First-principles data

W in place of one Si atom 5.1 Å below the Si-terminated PtSi(011) surface, axes b < a < c
functional: r²SCAN+rVV10 on rescaled rev-vdW-DF2 geometries
remark: the same calculation in rev-vdW-DF2 missed its lab check on pure metals
W-for-Si substitution energy vs. solid tungsten and silicon: 3.82 eV

one O atom filling a single Al vacancy in the top atomic layer of the Al-terminated (100) facet of NiAl, O relaxes off the site
functional: r²SCAN+rVV10 on rescaled rev-vdW-DF2 geometries
remark: the same calculation in rev-vdW-DF2 missed its lab check on pure metals; the clean slab may be magnetic; metastable, as the impurity lies over 1 eV lower away from the site
substitutional formation energy E_f (μ_O from gaseous H2O minus H2, μ_Al from bulk solid Al): 1.27 eV

Al in place of one Ti atom 4.7 Å below the Si-terminated C54-TiSi2(111) surface, axes a < b < c
functional: rev-vdW-DF2
remark: this method missed its lab check on pure metals; the clean surface is partly reconstructed
Al-for-Ti substitution energy vs. solid aluminum and titanium: 2.96 eV

C_Ti in Al3Ti(110) (Al-terminated, site depth 4.0 Å), C relaxes off the site
functional: BEEF-vdW on rescaled rev-vdW-DF2 geometries
remark: the same calculation in rev-vdW-DF2 missed its lab check on pure metals
substitutional incorporation energy (C supplied by gaseous CH4 minus 2 H2, displaced Ti going to crystalline Ti): 4.45 eV

Si-terminated MnP-type RhSi(011) with Zn substituted for one Rh atom 0.5 Å below the surface, axes b < a < c
functional: RPBE on rescaled rev-vdW-DF2 geometries
remark: the same calculation in rev-vdW-DF2 missed its lab check on pure metals
Zn-for-Rh substitution energy vs. solid zinc and rhodium: 1.61 eV
segregation energy relative to the equivalent site 3.3 Å below the surface (negative if this site is favored): -0.25 eV

Sc_Ru in RuAl(100) (Al-terminated, site depth 4.3 Å)
functional: rev-vdW-DF2
remark: this method missed its lab check on pure metals
Sc-for-Ru substitution energy vs. solid scandium and ruthenium: 0.17 eV

B_Ti defect 1.1 Å beneath the Si/Ti-terminated (0001) surface of Ti5Si3, B relaxes off the site
functional: r²SCAN+rVV10 on rescaled rev-vdW-DF2 geometries
remark: the same calculation in rev-vdW-DF2 missed its lab check on pure metals; the slab may have a lower magnetic state
ΔE_sub (B from BH3(g) − 3/2 H2(g), Ti to Ti(s)): 2.19 eV
segregation energy relative to the equivalent site 3.8 Å below the surface (negative if this site is favored): 0.00 eV

single substitutional Pt impurity in the surface plane of Ti(0001)
functional: r²SCAN+rVV10 on rescaled rev-vdW-DF2 geometries
remark: the same calculation in rev-vdW-DF2 missed its lab check on pure metals; magnetic, but relaxed without spin
Pt-for-Ti substitution energy vs. solid platinum and titanium: -2.32 eV
segregation energy relative to the equivalent site 4.5 Å below the surface (negative if this site is favored): -0.41 eV

Hf in place of one Pd atom 1.9 Å below the Pd(100) surface
functional: BEEF-vdW on rescaled rev-vdW-DF2 geometries
remark: the same calculation in rev-vdW-DF2 missed its lab check on pure metals
Hf-for-Pd substitution energy vs. solid hafnium and palladium: -4.26 eV
segregation energy relative to the equivalent site 3.9 Å below the surface (negative if this site is favored): -0.21 eV

Rh on Ta's site in amorphous Ta36Si14N50, mean over sites
functional: RPBE on r²SCAN geometries
remark: not checked against measurements; a learned potential made the glass; only 1 site gave a value
substitution energy relative to bulk Rh and bulk Ta: 1.07 eV

Cu in place of one Si atom in the top plane of the Si-terminated IrSi(011) surface, axes b < a < c
functional: RPBE on rescaled rev-vdW-DF2 geometries
remark: the same calculation in rev-vdW-DF2 missed its lab check on pure metals
Cu-for-Si substitution energy vs. solid copper and silicon: 1.78 eV
segregation energy relative to the equivalent site 4.5 Å below the surface (negative if this site is favored): -0.78 eV

substitutional Sn at the Al site 2.1 Å below the Al/Co-terminated CoAl(110) surface
functional: rev-vdW-DF2
remark: this method missed its lab check on pure metals
ΔE_sub for host + α-Sn(s) → Sn-substituted host + Al(s): 1.68 eV
segregation energy relative to the equivalent site 4.1 Å below the surface (negative if this site is favored): -0.21 eV